Calculated properties

crystal	system	method	remark	result
freestanding (100)-oriented ZrO$_2$ thin film 6 cation layers thick, cut from the ferroelectric orthorhombic Pca2_1 phase	polar axis c, with 2 × (O replaced by 2 F) on each face per 26 Å² cell	r2SCAN+rVV10	not checked against measurements	cation interlayer relaxation Δd_1,2 vs. bulk (counted from the surface inward, top and bottom averaged) 1.0 %; cation interlayer relaxation Δd_2,3 vs. bulk (counted from the surface inward, top and bottom averaged) 0.0 %; cation interlayer relaxation Δd_3,4 vs. bulk (counted from the surface inward, top and bottom averaged) 0.0 %
free-standing (100) slab of tetragonal (P42/nmc) HfO$_2$ with 8 cation layers	indexed on a 3.6 × 3.6 × 5.2 Å cell, with 3 HF taken up on each face per 37 Å² cell	r2SCAN+rVV10	not checked against measurements; it may have no barrier to the lower form; only metastable	cation interlayer relaxation Δd_1,2 vs. bulk (counted from the surface inward, top and bottom averaged) -6.0 %; cation interlayer relaxation Δd_2,3 vs. bulk (counted from the surface inward, top and bottom averaged) 3.5 %; cation interlayer relaxation Δd_3,4 vs. bulk (counted from the surface inward, top and bottom averaged) -0.7 %; cation interlayer relaxation Δd_4,5 vs. bulk (counted from the surface inward, top and bottom averaged) 0.4 %
substrate-free brookite-type TiO$_2$ film ((001) orientation, 6 cation layers)	indexed on a 9.2 × 5.4 × 5.1 Å cell, with 2 × (O replaced by 2 F) on each face per 50 Å² cell	r2SCAN+rVV10	not checked against measurements	(d_1,2 − d$_{bulk}$)/d$_{bulk}$ for cation planes numbered from the face with higher E$_{vac}$ 0.6 %; (d_2,3 − d$_{bulk}$)/d$_{bulk}$ for cation planes numbered from the face with higher E$_{vac}$ -0.2 %; (d_3,4 − d$_{bulk}$)/d$_{bulk}$ for cation planes numbered from the face with higher E$_{vac}$ -0.3 %; (d_4,5 − d$_{bulk}$)/d$_{bulk}$ for cation planes numbered from the face with higher E$_{vac}$ -0.2 %; (d_5,6 − d$_{bulk}$)/d$_{bulk}$ for cation planes numbered from the face with higher E$_{vac}$ 0.4 %
a free-standing (110) film of 2 cation layers cut from non-polar orthorhombic (Pbcn) Hf0.5Zr0.5O2	indexed on a 5.0 × 5.7 × 5.2 Å cell, Hf and Zr in alternate planes, bare	r2SCAN+rVV10	this method missed its lab check; the film left that phase as it relaxed, and what it became depends on the search	cation interlayer relaxation Δd_1,2 vs. bulk (counted from the surface inward, top and bottom averaged) -4.2 %
7-cation-layer rutile (P42/mnm) SnO$_2$(001) slab in vacuum	bare	r2SCAN+rVV10	this method missed its lab check	cation interlayer relaxation Δd_1,2 vs. bulk (counted from the surface inward, top and bottom averaged) -18.5 %; cation interlayer relaxation Δd_2,3 vs. bulk (counted from the surface inward, top and bottom averaged) 10.1 %; cation interlayer relaxation Δd_3,4 vs. bulk (counted from the surface inward, top and bottom averaged) -2.6 %
freestanding ZnO thin film with (0001) orientation and 10 cation layers derived from the wurtzite structure (P63mc)	bare	r2SCAN+rVV10	this method missed its lab check; the relaxation didn't fully converge	relative change in interlayer spacing from the bulk value for cation layers 1 and 2 (layer 1 at the positive face of the polarisation) -2.5 %; relative change in interlayer spacing from the bulk value for cation layers 2 and 3 (layer 1 at the positive face of the polarisation) -1.3 %; relative change in interlayer spacing from the bulk value for cation layers 3 and 4 (layer 1 at the positive face of the polarisation) -1.5 %; relative change in interlayer spacing from the bulk value for cation layers 4 and 5 (layer 1 at the positive face of the polarisation) -1.5 %; relative change in interlayer spacing from the bulk value for cation layers 5 and 6 (layer 1 at the positive face of the polarisation) -1.1 %; relative change in interlayer spacing from the bulk value for cation layers 6 and 7 (layer 1 at the positive face of the polarisation) -1.2 %
unsupported (010) thin film of β-phase (C2/m) Ga$_2$O$_3$ with a thickness of 10 cation layers	indexed on a 12.2 × 3.0 × 5.8 Å cell, at +2% biaxial strain, bare	r2SCAN+rVV10	this method missed its lab check	cation interlayer relaxation Δd_1,2 vs. bulk (counted from the surface inward, top and bottom averaged) 13.3 %; cation interlayer relaxation Δd_2,3 vs. bulk (counted from the surface inward, top and bottom averaged) -3.5 %; cation interlayer relaxation Δd_3,4 vs. bulk (counted from the surface inward, top and bottom averaged) 2.3 %; cation interlayer relaxation Δd_4,5 vs. bulk (counted from the surface inward, top and bottom averaged) -1.5 %; cation interlayer relaxation Δd_5,6 vs. bulk (counted from the surface inward, top and bottom averaged) 1.2 %